Computed values

Within PET-MAD, Ca2OsAl3 [P6_3/mmc, #194] (temperature: 1500) is found to have a difference between the largest and the smallest expansion along the cell's axes, from 300 K to 1500 K, in dynamics under a universal potential of 5.9 10⁻⁶/K.